Computed values

Q: What does r2SCAN give for the (010) surface plane of AlGa2As3 (Cc, monoclinic) (3.5 Å thick film)?
A: The ionisation energy is 5.66 eV.